Bi1 Ir1 Ti6 (No. 200), +1.5% equibiaxial strain in (001) by HISS → cell volume per atom 17.0 Å³ per atom
Cu1 Fr5 O2 Te1 (No. 123), -2% equibiaxial strain in (110) by r2SCAN+D3(BJ)-ATM → calculated Eg^dir 0.592 eV
A15 niobium by WC → average DOS within approximately ±0.4 eV of the Fermi level 1.406 states/eV per atom
Ca1 Ge1 Ir2 Si1 (No. 107), +1% equibiaxial strain in (100) by PET-OMat-S (machine-learned potential) → softest optical mode frequency at q = 0 (negative if unstable) 114.8 1/cm
As1 Be1 Na1 (No. 129) by PBEsol+D3(BJ) (remark: doubtful) → CBM effective mass 0.46 m0
Pb2CuS3 (Immm) by SevenNet-l3i5 (machine-learned potential) → formation energy per atom -0.32 eV atom⁻¹
aluminum vanadate (AlVO4) (No. 216), under 6 GPa pressure by r2SCAN → cell volume per atom 19.9 Å³ per atom
Ba1 La1 Ni2 Sb2 (No. 164) by HSE06 → cell volume per atom 25.8 Å³ per atom